First-principles data

| compound | system | functional | remark | result |
|---|---|---|---|---|
| β-silicon nitride | S_N, on the N site with 3 Si neighbours at a mean 1.74 Å, net spin 1 μB at charge -2 and 0 μB at charge -3, in a metastable form at charge -3 | HISS | it has rearranged away from the named sites; one charge is never the lowest (negative U); such barriers missed their lab check, and real ones can be far lower | classical barrier for electron capture at charge state -2 (configuration-coordinate diagram) 0.04 eV; Marcus barrier for conduction-band electron capture by the -2 charge state 0.02 eV |
| m-hafnium oxide | Ta_i, net spin 1 μB at charge +4 and 0 μB at charge +3 | HSE06 hybrid DFT | the spin is unsure; an unsure charge correction; such barriers missed their lab check, and real ones can be far lower | classical barrier for electron capture at charge state +4 (configuration-coordinate diagram) 1.31 eV; Marcus barrier for conduction-band electron capture by the +4 charge state 1.10 eV |